When MgNiSi2O6 (Pbca) is calculated with r2SCAN+U, the energy above the ground-state hull is 12 meV atom⁻¹ and the ρ is 3.77 g/cm^3.

We ran r2SCAN on La3Mg4Pt4 (Immm) and found that its ω_p is 3.07 eV, its square root of the mean-square Fermi velocity is 3.89 ×10⁵ m/s, its interconnect figure of merit ρλ is 21.7 ×10⁻¹⁶ Ω m², its min. plasma freq. is 2.60 eV, its ħω_p (max) is 3.59 eV and its electrical resistivity times electron mean free path (ρ·λ) for transport along the best axis is 17.1 ×10⁻¹⁶ Ω m².

We ran r2SCAN on LaRh3Bi (Imma) and found that its La 5d orbital occupancy per atom is 2.1, its occupied La 5d band centre relative to E_F is -2.82 eV, its La 4f orbital occupancy per atom is 0.3, its occupied La 4f band centre relative to E_F is -1.88 eV, its Rh 4d orbital occupancy per atom is 8.4 and its occupied Rh 4d band centre relative to E_F is -2.36 eV.

When Y2ZnAl3 (Fmmm) is calculated with r2SCAN, the lightness (L*) is 73, the CIELAB a* is 2, the CIELAB b* is -4 and the CIELAB chroma C* is 5.

When Ba3Sr2Ga2 (C2/m) is calculated with r2SCAN, the magnetization M is 0.00 Bohr magnetons per atom.

We ran r2SCAN on In2Ga4Sn3 (C2/m) and found that its ρ is 6.73 g/cm^3.

When Ga2Se2S (Imm2) is calculated with r2SCAN+rVV10, the electron effective mass along the a axis is 0.16 m₀, the conduction-band effective mass along c is 0.21 m₀ and the conduction-band effective mass along b is 0.24 m₀.

When Y3Cu8Al3 (Immm) is calculated with r2SCAN, the unscreened intraband plasma energy is 4.05 eV, the lowest bare plasma energy over all polarisations is 3.38 eV, the lowest-energy plasmon is 13.49 eV, the plasmonic figure of merit −ε′/ε″ at 633 nm is 0.83, the percentage of solar radiation absorbed by an opaque slab is 32 % and the visible transmittance T_vis at a film thickness of 10 nm is 33 %.